DFT results

With r2SCAN+rVV10, we obtain for Y2SbS (R-3m) an absorptive part of the interband relative permittivity at 3 eV of 9.7 and an absorptive part of the interband relative permittivity at 5 eV of 7.2. Calculations on the cesium tantalum nickel selenide Cs2TaNiSe4 (C2/c) with HSE06 yield a theoretical smallest direct band-gap energy Eg,dir of 2.44 eV and a theoretical Eg (with SOC) of 2.43 eV.